Simulation summary

At the ωB97X-D3(BJ) level, the product complex of the gas-phase ligand exchange Ni(acac)2 + AlH(CH3)2 → NiH(acac) + Al(acac)(CH3)2 (triplet; acac: acetylacetonate) shows an O–Al bond length (additional bond between the reactants) of 1.85 Å, a Mayer bond order of the additional O–Al bond between the two reactants of 0.60, a Hirshfeld partial charge summed over the first reactant's atoms of 0.16 e and an integrated spin density on the atoms of reactant 1 of 1.83.